Computed values

Crystal	Theory	Result
oxygen adsorbed on Tc(0001) strained by -0.4%	the mean of r2SCAN and BEEF-vdW	E<sub>ads</sub>(O) at 1/4 ML -3.58 eV; Δφ(θ = 1/4 ML) 0.35 eV; energy change on swapping the surface and subsurface layers under oxygen 0.00 eV/atom
Σ19 grain boundary in molybdenum with boundary plane (116)	r2SCAN	grain boundary excess volume 0.320 angstrom; specific resistance 0.824 fΩ m²